Calculated properties

compound & case & functional & remark & s contribution to the local spin moment in the PAW sphere [electrons] & p-orbital spin population in the atom's PAW sphere [electrons] & local d spin magnetization in the PAW sphere [electrons] \\
\hline
amorphous phase of InGaZnO4 (3 K/ps quench) & Ga atom (neighbours O at 1.85, 1.87 and 1.87 Å; nearest metal Ga at 3.15 Å; 1.87 Å from the defect) with the most spin in its sphere at an O vacancy (charge +1; the missing O was bonded to 1 In, 1 Ga and 1 Zn; nearest metals Ga at 1.9 Å, In at 2.1 Å, Zn at 2.2 Å, Ga at 3.6 Å and Ga at 3.7 Å) & r2SCAN meta-GGA & a learned potential made the glass; this form is never the stable one in HSE06 & 0.126 & 0.110 & 0.003 \\